DFT results

IrGe(101) [Pnma] on top of W(110) [Im-3m] was studied in r2SCAN+rVV10, where its work of separation W<sub>sep</sub> equals 4.68 J m⁻², its shortest interatomic distance across the interface equals 2.54 angstrom and its V<sub>CPD</sub> equals 0.143 eV. P63/mmc Mg(0001) on P4/mmm FePt(001), fit 4 was studied in r2SCAN+rVV10, where its work of separation W<sub>sep</sub> equals 3.62 J m⁻², its shortest interatomic distance across the interface equals 2.59 angstrom and its V<sub>CPD</sub> equals -1.35 eV.